Simulation summary

Task: estimate the SevenNet-0 (machine-learned potential) result for the strontium hafnium iron oxide Sr2HfFeO6 (space group #225).
Answer: elastic constant C11 63.30 GPa, elastic constant C12 116.2 GPa and elastic constant C44 58.99 GPa

Task: estimate the r²SCAN result for double perovskite Sr2MgWO6 (space group #87).
Answer: volume 12.4 Å³ per atom

Task: estimate the PET-OMAD-S (machine-learned potential) result for Hg11Ga4P4Cl16 (space group C2/m) (+1% uniaxial strain along [001]).
Answer: energy relative to the unstrained cell 0.153 meV/atom and uniaxial stress, positive in tension 0.143 GPa

Task: estimate the LDA result for TiGeC2 (space group P63mc) (+1.6% biaxial strain in the (0001) plane).
Answer: strain normal to the (0001) plane -0.887 %

Task: estimate the PET-OMat-S (machine-learned potential) result for TaSi2C2Sn (space group P3m1).
Answer: energy of formation 0.18 eV per atom

Q: What does RPBE give for Be (space group #194) (at 8 GPa)?
A: The density of states within about 0.2 eV of the Fermi level is 0.047 states/eV per atom.

Q: What does PBE+D3(BJ) give for WMoS2Se2 (space group #187) (+1.5% uniaxial strain along [1-100]) (remark: doubtful)?
A: The mean electronic relative permittivity is 13.11 and the long-wavelength refractive index (mean over directions) is 3.620.

Q: What does LDA give for ordered Ga0.5Al0.5P (space group #115)?
A: The volume is 20.1 Å³ per atom.

Task: estimate the PET-OMAD-S (machine-learned potential) result for GeSi3O8 (space group Cmmm) (-0.8% biaxial strain in the (001) plane).
Answer: volume 8.1 Å³ per atom

Task: estimate the PBEsol result for ordered Ga0.75Al0.25As (space group #8) (+1.5% uniaxial strain along [001]).
Answer: lattice constant a 13.26 Å, lattice constant b 7.998 Å, lattice constant c 9.727 Å, density 4.806 g/cm³, mean distance to the nearest neighbour 2.461 Å and shortest distance from Ga to its first shell of neighbours 2.461 Å

Q: What does PBE+D4 give for a 2D sheet of BiSbTe3 (+0.75% uniaxial strain in its plane, at right angles to a shortest lattice vector)?
A: The electron affinity is 4.29 eV.

Task: estimate the MACE-MPA-0 (machine-learned potential) result for the gallium germanide Ga4Ge (space group #166).
Answer: energy of formation 0.13 eV per atom

Task: estimate the PBE+D3(BJ) result for Nb2S3Se (space group P3m1).
Answer: volume 19.3 Å³ per atom

Task: estimate the PBE result for the Hf-Au-Ag-Al compound Hf4AuAgAl6 (space group #12).
Answer: calculated band gap 0.00 eV

Task: estimate the CHGNet 0.3.0 (machine-learned potential) result for the gallium molybdenum oxide Ga2MoO6 (space group #136).
Answer: volume 10.8 Å³ per atom

Task: estimate the HSE06@PBE result for Al2SeS (space group P-6m2) (+0.75% biaxial strain in the (0001) plane).
Answer: calculated band gap 1.94 eV